Simulation summary

| Crystal | Symmetry | Case | experimental value | Theory | Remark | VBM depth below vacuum [eV] |
|---|---|---|---|---|---|---|
| BaAu4As2 | C2/m, No. 12 | (010) facet, 13.2 Å film | - | HISS | - | 4.08 |
| Y2Ge3N4O3 | - | (100) film, about 8 Å thick (on the ordered crystal's own axes) | - | MS-B86bl | - | 4.52 |
| MgCd2Te3 | Cmc21, No. 36 | (110) facet, 13.5 Å film | - | DFT-PBEsol | - | 5.53 |
| Ca2MgWN4 | Pmn21, No. 31 | (010) facet, 12.8 Å film | - | TASK | - | 2.73 |
| SiTe | Cmc21, No. 36 | 2D slab, 3 layers | - | HSE06+D3 | - | 4.87 |
| MoTe2 | P-6m2, No. 187 | 2D slab, 2 layers | MoTe2 (P63/mmc): ionisation energy = 4.9 eV ((0001) face, photoemission) | r2SCAN+rVV10 | - | 5.06 |
| BaHfSe3 | Cmcm, No. 63 | (001) facet, 5.2 Å film | - | DFT-HSE06 | - | 5.21 |
| Hf3S3Se2Te | R3 | sheet, 1 layer | - | HSE06+D3 | - | 5.92 |
| SrSn2Se3 | - | (010)-oriented film, about 11 Å thick (on the ordered crystal's own axes), with Te for the outermost Se | - | DFT-PBEsol | - | 4.51 |
| AsP | P3m1, No. 156 | 2D slab, 1 layer | - | HISS | doubtful: this k-mesh is coarse for a metal | 6.83 |
| BaCaZnP2 | Cmc21 | (100) surface, 4.2 Å film | - | optPBE-vdW | - | 2.80 |
| Hg2Zn3Se3Te2 | R3m | (11-20) surface, 8.5 Å film | - | DFT-HSE06 | - | 5.81 |